Calculated properties

According to TASK, near-interface O interstitial in the o-HfO₂(100)/a-SiO₂ stack (4.8 Å deep in the amorphous SiO₂ measured from interface #1, number of Si bonds 2 for charge 0 e and 2 for charge -2 e) (remark: one site in one model; the defect moves or rebonds away from this site; its depth differs with its charge; the same calculation in HSE06 missed its lab check) has a trap level Et(0/-2) referenced to EV of orthorhombic HfO₂ of 1.92 eV.